Calculated properties

When Ga$_{2}$In$_{2}$SSe$_{3}$ (P3m1, trigonal) (-2.4% biaxial strain in the (0001) plane) is calculated with PBE+D3(BJ), the unit cell dimension a is 3.758 Å, the unit cell dimension c is 16.48 Å, the ρ$_{calc}$ is 5.255 g/cm³, the average nearest-neighbor distance is 2.516 Å, the shortest S–neighbor distance in the first coordination shell is 2.394 Å and the largest S–ligand distance in the first coordination shell is 2.394 Å.

We ran WC on cubic hafnium(IV) oxide (at 6 GPa) and found that its effective mass of electrons is 0.77 m0.